Computed values

With HSE06@PBE, we obtain for Ca₂MgZnN₂I₂ (Cmm2, orthorhombic) a computed electronic band gap of 1.7 eV.